First-principles data

optB88-vdW predicts that WReS$_2$Se$_2$ [P$\bar{6}$m2, no. 187] has a volume of 19.5 Å³ per atom.
PET-OMat-S (machine-learned potential) gives HfZr$_3$CN$_3$ [R3m, no. 160] (+1% axial strain in the [1$\bar{1}$00] direction) a volume of 12.3 Å³ per atom.